Simulation summary

According to DFT (r2SCAN), GaZnIrRh (F-43m) has an incompressibility of 227 GPa.
According to DFT (r2SCAN), Al₉Rh₂Y (I4₁/amd) has a width of the energy range where the principal components of Re ε differ in sign of 0.00 eV and an interband ε2 averaged over 800–2500 nm of 53.
At the DFT (r2SCAN) level, GaNbHf (P4/nmm) shows an electron occupation of the 4p subshell per gallium atom of 2.4 and a band center ε_4p − EF of occupied Ga states of -2.31 eV.
At the DFT (r2SCAN) level, Ti₂YO₅ (Pmmn) shows a mean combined spin moment of each Ti atom and the polarization it induces of 0.50 μ_B.